Calculated properties

Sn2ZrSSe5 in P3m1
functional: rVV10
remark: doubtful
hole mass (harmonic mean over directions): 0.575 m_e

BGaO4Sn in Pnma
functional: revTPSS
hole mass (harmonic mean over directions): 1.778 m_e

C7H6ClN3O4S2 in P1, ε_biax = +1.5% in the (001) plane
functional: rVV10
remark: doubtful
hole mass (harmonic mean over directions): 4.857 m_e

YSb2O4Cl in P4/mmm
functional: PBEsol+SOC
hole mass (harmonic mean over directions): 0.721 m_e

CaSe4Sr in P4/nbm
functional: DFT-PBEsol
hole mass (harmonic mean over directions): 0.396 m_e
shear modulus (Hill average): 28.92 GPa
Young's modulus (Hill average): 72.67 GPa
elastic constant C11: 80.95 GPa
elastic constant C12: 54.77 GPa

ClGeH3 in Cmc2_1, at a pressure of 3 GPa
functional: GLLB-SC
remark: doubtful
hole mass (harmonic mean over directions): 1.205 m_e

C6Cl6 in P21/c, -0.5% biaxial strain in the (100) plane
functional: rVV10
hole mass (harmonic mean over directions): 3.108 m_e
energy relative to the unstrained cell: 0.081 meV/atom
mean in-plane stress, positive in tension: -0.115 GPa

BaIn2O4 in I4/mmm, fixed SrIn2O4 cell
functional: r2SCAN+D3(BJ)
hole mass (harmonic mean over directions): 1.372 m_e
shear modulus (Hill average): 50.85 GPa
Young's modulus (Hill average): 138.4 GPa
elastic constant C11: 254.5 GPa
elastic constant C12: 87.00 GPa

C7H5P in Pc, -0.5% [010] uniaxial strain
functional: DFT-r2SCAN
remark: doubtful: the cell may not be fully relaxed
hole mass (harmonic mean over directions): 3.457 m_e

Ne in Fm-3m, at a pressure of 4 GPa
functional: DFT (LDA)
remark: doubtful
hole mass (harmonic mean over directions): 2.940 m_e

Rb3SeTaTe3 in R3m
functional: DFT (LDA)
hole mass (harmonic mean over directions): 0.764 m_e

P8SSe11 in P1
functional: r2SCAN+D3(BJ)
remark: doubtful
hole mass (harmonic mean over directions): 1.533 m_e